DFT results

monoclinic Ga$_{3}$Al$_{2}$N$_{3}$As$_{2}$ (No. 5) / PBEsol / electron band mass: 0.12 m_0
YScInAl (F-43m) / r²SCAN+SOC / average volume per atom: 22.9 A^3/atom
tetragonal Pd$_{3}$Sc$_{2}$Y(110) slab (No. 123), 7.1 Å thick film / PBEsol / N(E) within ~0.2 eV of E$_{F}$: 0.697 states/eV per atom
rhombohedral In$_{8}$Pt$_{6}$Si (No. 148) / MS-B86bl / ΔE$_{f}$: -0.49 eV/atom
tetragonal GaCuMg$_{2}$S$_{4}$ (No. 121), substitutional P on the S site, 1/16 substitution / r2SCAN / substitutional energy: 2.50 eV
Sc3Sb2S (P-3m1), (11-20) surface, 7.8 Å film / SCAN+rVV10 / calculated band-gap energy: 0.00 eV
monoclinic Sn$_{16}$Ga$_{2}$Ag$_{9}$ (No. 8), well-separated dopants / r2SCAN / d$_{min}$(Ga–Ga): 4.500 angstrom
Rh2Ga5 (P-1), neutral Rh-on-Ga antisite (12-fold site), 28-atom cell, Ga-rich / WC (remark: doubtful: it includes the strain energy of another functional's geometry) / formation enthalpy: 2.15 eV